DFT results

Within r2SCAN, SrAuZn2Al [I4mm] is found to have a bare Drude plasma energy of 5.44 eV, an energy of the lowest-lying plasmon of 10.73 eV, a plasmonic FOM (−Re ε/Im ε) at 633 nm of 1.0, a solar absorptance at zero transmittance of 30 %, a T_lum (film thickness 10 nm) of 28 % and a hyperbolic window width of 0.00 eV.
Y2BiIrO8 [Cmmm] was studied in r2SCAN, where its V/N equals 14 Å³/atom.
Within r2SCAN, CrFe2Rh9 [P4/mmm] is found to have an incompressibility of 241 GPa.
D03 Ta3W [Fm-3m] was studied in r2SCAN, where its V/N equals 17 Å³/atom.
Cs3Ca2PaTe6 [C2/m] was studied in r2SCAN shifted to the HSE06 gap with spin–orbit coupling, where its calculated optical absorption onset relative to E_g equals 0.12 eV, its direct absorption edge (α = 10 μm⁻¹) equals 2.54 eV, its direct absorption coefficient at 589 nm equals 0.00 per μm and its ideal solar cell efficiency for a 0.5 μm thick absorber with direct absorption only equals 17.2 %.
Within r2SCAN, YTiNi [P4/nmm] is found to have an avg. Im ε_inter for λ from 800 to 2500 nm of 23.
YGa2Sn [P4/mmm] was studied in r2SCAN, where its Y 4d projected DOS at the Fermi level (states/eV per Y atom) equals 0.48, its Ga 4s projected DOS at the Fermi level (states/eV per Ga atom) equals 0.14, its Ga 4p projected DOS at the Fermi level (states/eV per Ga atom) equals 0.31, its Sn 5s projected DOS at the Fermi level (states/eV per Sn atom) equals 0.057 and its Sn 5p projected DOS at the Fermi level (states/eV per Sn atom) equals 0.37.
Within r2SCAN, HfMoZn4 [F-43m] is found to have an average Bader charge of Hf of 1.43 e, an average Bader charge of Mo of -0.13 e and an average Bader charge of Zn of -0.32 e.
Within r2SCAN, Zr2Si2TeSe [P4mm] (remark: metallic, and in good metals electrons carry most of the heat) is found to have a Pugh's ductility index (B/G) of 1.12, a longitudinal sound velocity of 4.44 km/s, a v_t of 2.83 km/s, a mean sound speed of 3.11 km/s, a Θ_D of 336 K and a κ_min of 0.74 W/m-K.
Within r2SCAN+rVV10, KGdMnS3 [Cmcm] is found to have an electron effective mass m* of 3.30 m_0.
Rb3GaS3 [C2/m] was studied in r2SCAN with spin–orbit coupling, where its spin splitting of the valence band equals 0.00 meV, its k-linear spin-splitting coefficient of the valence band equals 0.00 eV Å, its CB spin splitting equals 0.00 meV and its CB spin-splitting coefficient α equals 0.00 eV Å.
Within r2SCAN+rVV10, InGa2I3 [I4/mmm] is found to have a m_h (∥ ab) of 0.21 m_0 and a c-axis hole effective mass of 0.53 m_0.
Within r2SCAN, NiCu [P-3m1] is found to have a 400–700 nm absorption cross section per volume of a sphere in water in the small-particle limit of 17 μm²/μm³ and a 700–1350 nm absorption cross section per volume of a sphere in water in the small-particle limit of 3.6 μm²/μm³.
LuY15O24 [C2] was studied in r2SCAN shifted to the HSE06 gap, where its zero-frequency electronic refractive index equals 1.89, its electronic contribution to the dielectric constant equals 3.56, its index of refraction at 589 nm equals 1.92, its Δn (long-wavelength limit) equals 0.001, its birefringence (λ = 589 nm) equals 0.001 and its Abbe number (ν_d) equals 45.
Cs2TiI2Cl4 [I4/mmm] was studied in r2SCAN+rVV10, where its energy above hull (E_hull) equals 12 meV per atom, its atomization energy per atom equals 3.55 eV atom⁻¹, its volumetric mass density equals 3.93 g/cm^3 and its formation energy with SOC equals -1.918 eV atom⁻¹.
Bi2MnRhO8 [Cmmm] was studied in r2SCAN, where its volume dependence of the magnetic moment, ∂ln m/∂ln V equals 0.48 and its K equals 179 GPa.